Calculations on L12-ordered CrPt₃ with DFT (r2SCAN) yield a bulk modulus of 237 GPa.
Calculations on L21 Pd₂TiSn with DFT-PBEsol yield a magnetic moment of 0.00 μB/atom.
With r2SCAN+U, we obtain for monoclinic Mg₄Mo₂O₉ (C2/c) a gain of a spin spiral over the lowest collinear order of 0.0 meV per magnetic atom, an angle from collinear of the spiral's nearest spins that turn of 0.00 ° and a twist of the spin spiral of 0 ° per nm.
With DFT (r2SCAN), we obtain for monoclinic Y₃Si₅ (P2₁/c) (spin polarization neglected) a volume of 20.2 Å³/atom.
Calculations on orthorhombic CrTi₂N₃ (Immm) with DFT-PBEsol yield a shear modulus of 180 GPa and a Young's modulus of 448 GPa.
With r2SCAN+rVV10, we obtain for In5AsP4 (P4/mmm) a formation energy of -0.09 eV/atom.
With DFT (r2SCAN), we obtain for the hexagonal WCo₃ (202̄3) surface (P6̄m2) a surface energy of 2.20 J/m2.
Calculations on the (10-11) surface of Ba2Sr3Si7 (P-62m) with DFT (r2SCAN) yield a surface energy of 0.67 J/m2.
Calculations on orthorhombic Co₂TiSi (Pnma) with DFT (r2SCAN) yield a density of 6.59 g/cm³, an energy above competing phases of 232 meV/atom, a cohesive energy of 5.15 eV/atom and a states at Fermi level of 0.80 per eV per atom.
With B3LYP, we obtain for orthorhombic Cd₂TaN₃ (Cmc2₁) a calculated band gap of 2.58 eV.
Calculations on the trigonal ZrMn₂Ru₃ (0001) surface (P3̄m1) with DFT (r2SCAN) yield a surface energy of 1.97 J/m2.
Calculations on triclinic CrTiF₈ (P1̄) with r2SCAN+U+rVV10 (remark: the magnetic order is undecided) yield a magnetic moment of 0.07 μB/atom.
With DFT (r2SCAN), we obtain for monoclinic MgIn₂SiN₄ (P2₁/c) a density of 5.33 g/cm³, an energy above competing phases of 58 meV/atom and a cohesive energy of 4.47 eV/atom.
Calculations on cubic Sc₄N (I4̄3m) with DFT (r2SCAN) (remark: the magnetic order is undecided) yield a magnetic moment of 0.07 μB/atom.
Calculations on RbLiCu2Cl4 (I222) with r2SCAN+rVV10 yield a magnetic moment of 0.00 μB/atom.
With DFT (r2SCAN), we obtain for Ta2PtSn3 (P-3m1) a formation energy of -0.20 eV/atom.
With r2SCAN+U, we obtain for tetragonal BaNi₂O₃ (I4₁/amd) a bulk modulus of 126 GPa.
Calculations on monoclinic Cu₂HgSn₂O₄ (Cm) with r2SCAN+rVV10 yield a volume of 13.4 Å³/atom.
Calculations on orthorhombic CrGe₃ (Pmma) with DFT (r2SCAN) yield a formation energy of 0.10 eV/atom.
With DFT (r2SCAN), we obtain for triclinic ScSiO₂(BO₃) (P1̄) (spin polarization neglected) a density of 2.99 g/cm³ and a cohesive energy of 6.77 eV/atom.
With DFT (r2SCAN), we obtain for monoclinic MoPO₄·H₂O (C2/c) a volume of 10.2 Å³/atom.
With DFT (r2SCAN), we obtain for Sc3O4 (C2/c) a calculated least direct gap of 0.42 eV.
Calculations on triclinic Mn₂Al₁₃ (P1̄) with DFT (r2SCAN) yield a calculated band gap of 0.00 eV.
With DD-r2SCANH, we obtain for monoclinic Al₃VO₇ (C2) a calculated band gap of 5.86 eV.